Simulation summary

The La-Y pair (La$_\text{Hf}$–Y$_\text{Hf}$) in polar orthorhombic HfO$_{2}$ (space group #29) (in its lowest form at each charge) was studied in DD-r²SCAN (remark: the pair may not be bound; its two charges lie on unlike sites or axes; not checked against measurements), where its transition level (0/2-) above E$_{v}$ equals 1.43 eV, its d(E$_{T}$ − E$_{V}$)/dp, 0/-2 level equals 8 meV/GPa and its d(E$_{C}$ − E$_{T}$)/dp, 0/-2 level equals 3 meV/GPa.
An ordered monolayer of the phosphonic acid C6H6F9O3P (R-PO(OH)2 → RPO3H* + ½ H2, R = 1H,1H,2H,2H-perfluorohexyl) on pristine Rh(111) (3.22 molecules per nm², 2 per cell) was studied in optB88-vdW on rev-vdW-DF2 geometries (remark: this kind of calculation missed its lab check; such changes were mostly too negative; noisy by about 0.05 eV), where its Φ$_{coated}$ − Φ$_{uncoated}$ equals 0.05 eV.